With PET-MAD-S 1.6 (machine-learned potential), we obtain for Ta₂NbSi₆ in C222 a volume of 14.3 Å³/atom.